formula & case & functional & remark & energy of adsorption, negative when adsorption is favorable [eV] \\
\hline
SiCl$_4$/α-quartz SiO$_2$(0001), geminal silanol density 9.7 nm⁻² & coverage 0.70 × 10¹⁴ cm⁻², molecular state & RPBE-D3//r2SCAN+rVV10 & the same calculation in r2SCAN+rVV10 missed its lab check & -0.31 \\